* amorphous In-Ga-Zn-O (In:Ga:Zn = 2:1:2), Ga atom (bonded to 4 O; 3.93 Å from the defect) at an O vacancy holding one H (charge -1; as H on metal; the missing O was bonded to 2 In and 2 Zn; nearest metals Zn at 2.0 Å, In at 2.1 Å, In at 2.3 Å, Zn at 2.4 Å and Ga at 2.7 Å): r²SCAN (remark: such values missed their lab check; a learned potential made the glass; it may ionize in a larger cell; metals trap two of the electrons, and in HSE06 such forms are almost never as stable as charge +1; the sign means little, as η is near 1) nuclear quadrupole coupling constant C_Q of ⁷¹Ga 9.5 MHz, ηQ 0.94
* initially bare Si(100), with buckled dimers (p(2×2)), after adsorbing 5.1 HCl per nm², removal of one surface atom as SiCl2(g), 1.18 nm² cell: r2SCAN+rVV10 (remark: not checked against measurements; a rebuilt layer, which a real surface needn't reach; an upper bound) removal energy of the most easily removed site found, with surface species providing any ligands 3.56 eV
* the aqueous oxidation of the Ge-Si bond of Ge(SiH3)(OH)2-SiH3 (a cluster model of SiGe) by HO2⁻, 2 further explicit waters, etchant at 1 mol/L, an alternative to the lowest path found, multistep oxidation: ωB97M-V/SMD//B3LYP-D4 (remark: this method missed its lab check; rough, as a constrained structure stands in for a saddle; ωB97M-V's barriers for Ge and SiGe are far above those from measured etch rates) activation free energy at 25 °C (largest rise from the reactants or any earlier minimum) 59.6 kJ mol⁻¹
* gas-phase dissociation AlCl(NEt2)⁺ → Al(NEt2) + Cl⁺: ωB97M-V//ωB97X-D3(BJ) (remark: not checked against measurements) dissociation energy at 0 K 9.90 eV